DFT results

niobium(III) nitride (NbN) (space group Fm-3m, #225), [111] tensile test at a constant confining pressure of 8 GPa, other stresses relaxed, stress and strain measured from the hydrostatically compressed state | DFT (r2SCAN) (remark: in r2SCAN the structure is unstable, or nearly so, even before it's strained) | bond distance r_Nb–N (bond with the largest elongation, ε_tensile = 52.5%): 2.512 Å | bond distance r_Nb–N (bond with the largest elongation, ε_tensile = 55%): 2.535 Å | bond distance r_Nb–N (bond with the largest elongation, ε_tensile = 57.5%): 2.558 Å | bond distance r_Nb–N (bond with the largest elongation, ε_tensile = 60%): 2.581 Å